First-principles data

Crystal	Symmetry	Method	DOS within ~0.2 eV of E<sub>F</sub> [states/eV per atom]	Fermi-surface average of v<sub>F</sub> [10⁵ m/s]	Spin polarization P close to the Fermi level [%]	Maximum atom-resolved spin moment [μ_B]
CrHf	#187	LDA	1.109	2.835	5.19	1.824